Calculated properties

rev-vdW-DF2 predicts that an ordered monolayer of the sulfonic acid C6H6O3S (R-SO3H → RSO3* + ½ H2, R = phenyl) on clean Ir(111) (remark: not checked against measurements; a thicker slab probably binds a little more strongly; a small difference, which magnifies errors) has a reaction energy per added molecule (on going from 3.93 to 4.49 per nm², negative if favourable) of -1.1 eV and a reaction energy per added molecule (on going from 4.49 to 5.24 per nm², negative if favourable) of -1.5 eV.
r²SCAN+rVV10 on rev-vdW-DF2 geometries predicts that an ordered monolayer of the phosphonic acid C11H23O3P (R-PO(OH)2 → RPO3H* + ½ H2, R = undec-10-enyl) on clean Pt(111) (remark: not checked against measurements; a small difference, which magnifies errors; at one density or more, includes a rearrangement of the surface) has a reaction energy per added molecule (on going from 4.28 to 5.00 per nm², negative if favourable) of -2.1 eV.
rev-vdW-DF2 gives an ordered monolayer of the thiol C11H22S (R-SH → RS* + ½ H2, R = undec-10-enyl) on bare Cu(100) (remark: not checked against measurements; without the metal adatoms that real thiolates bind; a small difference, which magnifies errors) a reaction energy per added molecule (on going from 3.94 to 4.51 per nm², negative if favourable) of -2.2 eV and a reaction energy per added molecule (on going from 4.51 to 5.26 per nm², negative if favourable) of -2.1 eV.
rev-vdW-DF2 gives an ordered monolayer of the alkyne C8H6 (Si-H* + R-C≡CH → Si-CH=CHR*, R = phenyl) on Si(110), with one H on each top Si atom (remark: not checked against measurements; a small difference, which magnifies errors) a reaction energy per added molecule (on going from 3.19 to 4.79 per nm², negative if favourable) of -2.5 eV.
rev-vdW-DF2 predicts that an ordered monolayer of the phosphonic acid C11H25O4P (R-PO(OH)2 → RPO3H* + H*, R = 11-hydroxyundecyl, H* on a surface anion) on bare w-ZnO(10-10) (remark: not checked against measurements; a small difference, which magnifies errors; at one density or more, protons moved, so the layer isn't quite the equation's product) has a reaction energy per added molecule (on going from 2.39 to 2.98 per nm², negative if favourable) of -4.0 eV.
rev-vdW-DF2 predicts that an ordered monolayer of the carboxylic acid C19H38O2 (R-COOH → RCOO* + H*, R = octadecyl, H* on a surface anion) on clean AlN(10-10) (remark: not checked against measurements; a small difference, which magnifies errors) has a reaction energy per added molecule (on going from 2.59 to 3.24 per nm², negative if favourable) of -6.1 eV and a reaction energy per added molecule (on going from 3.24 to 4.32 per nm², negative if favourable) of -3.8 eV.
optB88-vdW on rev-vdW-DF2 geometries predicts that an ordered monolayer of the sulfonic acid C4H10O3S (R-SO3H → RSO3* + H*, R = butyl, H* on a surface anion) on bare GaN(10-10) (remark: not checked against measurements; a small difference, which magnifies errors) has a reaction energy per added molecule (on going from 2.43 to 3.04 per nm², negative if favourable) of -4.8 eV and a reaction energy per added molecule (on going from 3.04 to 4.06 per nm², negative if favourable) of -2.8 eV.
BEEF-vdW on rev-vdW-DF2 geometries predicts that an ordered monolayer of the phosphonic acid C8H19O3P (R-PO(OH)2 → RPO3H* + H*, R = octyl, H* on a surface anion) on bare MgO(100) (remark: not checked against measurements; a small difference, which magnifies errors) has a reaction energy per added molecule (on going from 3.25 to 3.79 per nm², negative if favourable) of -0.9 eV.
r²SCAN+rVV10 on rev-vdW-DF2 geometries predicts that an ordered monolayer of the phosphonic acid C6H7O3P (R-PO(OH)2 → RPO3* + H2, R = phenyl) on clean Rh(111) (remark: not checked against measurements; a small difference, which magnifies errors) has a reaction energy per added molecule (on going from 3.22 to 4.02 per nm², negative if favourable) of -1.7 eV and a reaction energy per added molecule (on going from 4.02 to 4.60 per nm², negative if favourable) of -1.0 eV.
BEEF-vdW on rev-vdW-DF2 geometries gives an ordered monolayer of the carboxylic acid C13H23F3O2 (R-COOH → RCOO* + ½ H2, R = 12,12,12-trifluorododecyl) on bare W(110) (remark: not checked against measurements; a small difference, which magnifies errors; at one density or more, a carboxylate has bent over, and binds through its carbon too) a reaction energy per added molecule (on going from 3.54 to 4.04 per nm², negative if favourable) of -2.6 eV and a reaction energy per added molecule (on going from 4.04 to 4.72 per nm², negative if favourable) of -1.1 eV.
BEEF-vdW on rev-vdW-DF2 geometries predicts that an ordered monolayer of the phosphonic acid C4H11O3P (R-PO(OH)2 → RPO3* + H2, R = butyl) on bare Ta(110) (remark: not checked against measurements; a small difference, which magnifies errors) has a reaction energy per added molecule (on going from 3.72 to 4.35 per nm², negative if favourable) of -3.0 eV and a reaction energy per added molecule (on going from 4.35 to 5.21 per nm², negative if favourable) of -0.2 eV.
r²SCAN+rVV10 on rev-vdW-DF2 geometries predicts that an ordered monolayer of the carboxylic acid C8H8O2 (R-COOH → RCOO* + H*, R = benzyl, H* on a surface anion) on bare rutile TiO2(110) (remark: not checked against measurements; sensitive to the slab's thickness; a small difference, which magnifies errors; at one density or more, not every molecule is bonded to the surface; at one density or more, protons moved, so the layer isn't quite the equation's product) has a reaction energy per added molecule (on going from 3.49 to 5.23 per nm², negative if favourable) of -0.7 eV.